First-principles data

r2SCAN gives an oxygen-on-fluorine substitution in rutile magnesium fluoride (space group P4<sub>2</sub>/mnm, #136) a nearest-neighbor O-F distance (charge state +3) of 1.43 angstrom and a displacement of O from the lattice site in charge state +3 of 1.72 angstrom.